{"formula": "rhombohedral ZnSnSbAs", "sg": "No. 160", "xc": "r²SCAN+rVV10", "electron mass (in the ab plane) [m_e]": 0.19, "electron mass (along c) [m_e]": 0.14}
{"formula": "monoclinic YAt2Br", "sg": "No. 12", "xc": "r²SCAN+rVV10", "electron mass (at 9° from a) [m_e]": 0.86, "electron mass (along b) [m_e]": 1.1, "electron mass (at 9° from the normal to the ab plane) [m_e]": 1.9}
{"formula": "orthorhombic K2MgHF3", "sg": "No. 71", "xc": "r2SCAN", "electron mass (along b) [m_e]": 0.67, "electron mass (along a) [m_e]": 0.73, "electron mass (along c) [m_e]": 1.2}
{"formula": "monoclinic Tl2CuAsO4", "sg": "No. 4", "xc": "r2SCAN", "electron mass (at 7° from [10−1]) [m_e]": 0.47, "electron mass (along b) [m_e]": 0.73, "electron mass (at 25° from [101]) [m_e]": 1.5}
{"formula": "monoclinic Na3Mn(BO3)(PO4)", "sg": "No. 11", "xc": "r²SCAN+U", "electron mass (along a) [m_e]": 13}
{"formula": "CaLaCr2O6", "sg": "Pmn21", "xc": "r²SCAN+U", "electron mass (along b) [m_e]": 1.3, "electron mass (along c) [m_e]": 1.4, "electron mass (along a) [m_e]": 36}
{"formula": "orthorhombic Co7O2(AsO6)(AsO4)", "sg": "No. 74", "xc": "r²SCAN+U", "electron mass (along a) [m_e]": 0.41, "electron mass (along b) [m_e]": 0.41, "electron mass (along c) [m_e]": 0.43}
{"formula": "rhombohedral ordered Sr2NBr0.2Cl0.8", "sg": "No. 166", "xc": "r2SCAN", "electron mass (in the ab plane) [m_e]": 0.57, "electron mass (along c) [m_e]": 0.81}
{"formula": "orthorhombic potassium sodium tin bromide (KNa2Sn2Br7)", "sg": "No. 44", "xc": "r²SCAN+rVV10", "electron mass (along a) [m_e]": 0.12, "electron mass (along c) [m_e]": 0.39, "electron mass (along b) [m_e]": 5.3}
{"formula": "NpSnBr6", "sg": "C2/m", "xc": "r²SCAN+rVV10", "electron mass (at 8° from c) [m_e]": 3.5, "electron mass (at 8° from the normal to the bc plane) [m_e]": 30}
{"formula": "monoclinic barium calcium manganese chloride (BaCa2MnCl8)", "sg": "No. 10", "xc": "r²SCAN+U+rVV10", "electron mass (along b) [m_e]": 1.5, "electron mass (at 18° from [101]) [m_e]": 4.9, "electron mass (at 17° from [10−1]) [m_e]": 11}
{"formula": "RbCoBr4", "sg": "I41/amd", "xc": "r²SCAN+U+rVV10", "electron mass (in the ab plane) [m_e]": 30, "electron mass (along c) [m_e]": 9.7}
{"formula": "orthorhombic PaBr3Cl", "sg": "No. 63", "xc": "r²SCAN+rVV10", "electron mass (along a) [m_e]": 37, "electron mass (along b) [m_e]": 39, "electron mass (along c) [m_e]": 45}
{"formula": "monoclinic AgHg(CO3)2", "sg": "No. 15", "xc": "r2SCAN", "electron mass (at 8° from the normal to the ab plane) [m_e]": 2.7, "electron mass (at 8° from a) [m_e]": 7.6, "electron mass (along b) [m_e]": 26}
{"formula": "Pr2ZnPdO6", "sg": "P21/c", "xc": "r2SCAN", "electron mass (at 4° from the normal to the ab plane) [m_e]": 1.4, "electron mass (along b) [m_e]": 1.4, "electron mass (at 4° from a) [m_e]": 1.9}
{"formula": "Ag2PbSnBr6", "sg": "R-3", "xc": "r²SCAN+rVV10", "electron mass (in the ab plane) [m_e]": 0.54, "electron mass (along c) [m_e]": 0.73}